- reaction AlH2(iPr-amd)* → AlH(iPr-amd)* + H* on Co(0001), iPr-amd: N,N'-diisopropylacetamidinate: rev-vdW-DF2 (remark: this method missed its lab check; the top lies below the separated reactants or products) activation barrier relative to the adsorbed reactant 0.02 eV, apparent activation energy relative to the gas-phase reactant -2.12 eV
- atomic Cl adsorbed on amorphous SiO2 with 2.1 OSiMe3 and 2.1 OH per nm², coverage of 0.69 nm⁻²: r2SCAN+rVV10 (remark: distant slab atoms move, so it may depend on the cell's size; one small patch, and a learned potential made the glass; the surface is metastable, as it has a lower form; at best metastable, as a reacted form is lower in r2SCAN+rVV10) length of the shortest O-H···Cl H-bond, measured from the surface H atom to the acceptor 2.18 Å
- Zr-substituted InGaZnO4 (R3m, 25% of the Ga sublattice, 3.1×10²¹ cm⁻³), layered Ga/Zn ordering, periodically repeated neutral impurities, r2SCAN lattice of the pure host crystal, spin-orbit coupling not included: LAK on r2SCAN geometries (remark: not checked against measurements) shift of the valence band maximum on doping, referenced to the host atomic cores -0.145 eV, VBM spectral weight 94 %, Zr contribution to the valence band maximum 0.6 %, doping-induced conduction band edge shift (aligned at the host cores) 0.102 eV, unfolded weight at the conduction band edge E_c 91 %, Zr character of the CBM 1.7 %
- gas-phase dissociative ionization e⁻ + SiCl2(thf) → SiCl(thf)⁺ + Cl + 2 e⁻, thf: tetrahydrofuran: r2SCAN-D4//ωB97X-D3(BJ) (remark: not checked against measurements) 0 K thermochemical limit for the reaction 10.11 eV
- single Ru adatom at an A step (square microfacet) of Ru(0001) whose edge carries Ti in every third site: PBEsol (remark: the same calculation in r2SCAN+rVV10 missed its lab check on metal adatoms; the adatom is metastable, as it's lower once it enters or rearranges the surface; the added element's arrangement is assumed) ΔE_ads at the bottom of the step, from the free atom (negative for exothermic adsorption) -7.458 eV
- glassy HfF4, reaction Hf* + 4 F* + SiI4(g) → Hf vacancy + HfF3I(g) + SiFI3(g) at a top Hf atom (originally bonded to 6 F), lateral cell area of 1.39 nm²: ωB97M-V//r2SCAN+rVV10 (remark: r2SCAN+rVV10 missed its lab check on which materials etch; one site of one small amorphous model) total reaction energy per atom removed 2.80 eV
- Rh_3 cluster on the clean wurtzite ZnO(10-10) surface, most stable configuration found, no reaction with the surface: r2SCAN+rVV10 (remark: this method missed its lab check) average adatom–adatom binding energy per atom of the cluster, isolated-adatom reference (positive = attractive) 1.17 eV, energy per metal atom referenced to the bulk phase of the metal 2.28 eV, E_b/n relative to isolated gas-phase atoms (positive = bound) 3.51 eV
- aqueous oxidation of the Ge-H bond of GeH(GeH3)2-H (a cluster model of germanium) by peracetic acid with HF, concerted oxidation pathway, 3 extra explicit waters, 1 mol L⁻¹ pre-associated etchant: PBE0-D3(BJ)/SMD//B3LYP-D4 (remark: this method missed its lab check; the change with temperature is unreliable; B3LYP-D4 and ωB97M-V disagree, so the saddle may be misplaced; ωB97M-V's barriers for Ge and SiGe are far above those from measured etch rates) log10 of the per-bond transition state theory rate in s⁻¹ at 80 °C with 1 M preformed etchant complex -2.1
- bare Mo(110) slab, C atom (in C6H6N; bonded to N and 2 C, and to Mo of the surface) of the adsorbed product of the step aniline → NHPh* + H* (aniline dissociates at a bond to H), surface coverage 0.89 nm⁻²: r2SCAN ΔSCF on r2SCAN+rVV10 geometries (remark: not checked against measurements; the product may have lower forms) core-level C 1s binding-energy shift (relative to C bonded to N and 2 C in gaseous aniline, after adding the adsorbate-free surface's work function) -1.48 eV, initial-state part of the C 1s shift (relative to C bonded to N and 2 C in gaseous aniline, after adding the adsorbate-free surface's work function) 1.59 eV, final-state (screening) part of the C 1s shift (relative to C bonded to N and 2 C in gaseous aniline, after adding the adsorbate-free surface's work function) -3.07 eV
- amorphous silicon nitride with 20 at.% incorporated H (SiN:H, simulated as Si44N62H26), reaction Si-N + CH3OH → Si-OCH3 + H-N of one molecule with one Si-N bond, at one 1.76 Å bond picked as typical, with the attacked Si bonded to 4 N, and the leaving N to 1 H and 2 Si at angles of 103° and 121° to the bond, before the molecule comes: r2SCAN+rVV10 (remark: the glass is a bond-switching model) Bader atomic charge Q of the attacked silicon centre 3.08 e, Bader charge q(N) of the leaving atom -1.95 e
- dangling bond of C3≡Si• type near the Al2O3/4H-SiC(0001) interface, 0.8 Å into the 4H-SiC from interface 1, the Si face, (0001), of 4H-SiC against Al2O3, total charge +1, reaction: Si-H + H on an anion → bare Si + H2: HSE06 (remark: one path at one site in one model; this method missed its lab check) energy of the initial state relative to the neutral dangling bond alone, H2 in the gas and a hole at the valence edge of 4H-SiC -3.36 eV, energy of the transition state relative to the neutral dangling bond alone, H2 in the gas and a hole at the valence edge of 4H-SiC -1.70 eV, energy of the final state relative to the neutral dangling bond alone, H2 in the gas and a hole at the valence edge of 4H-SiC -1.74 eV
- CH2CC* dissociation into CH2* + C2* on the nitrogen-terminated (10-11) surface of ε-TaN: rev-vdW-DF2 (remark: not checked against measurements) reaction energy with each species adsorbed separately 0.00 eV